Computed values

When Ta2NbO7F in Cmmm is calculated with r²SCAN, the valence-band separation E<sub>v1</sub> − E<sub>v2</sub> is 0.20 eV.
We ran r²SCAN on K3PdHS2O6Cl2 in Cmc21 and found that its valence-band separation E<sub>v1</sub> − E<sub>v2</sub> is 0.05 eV.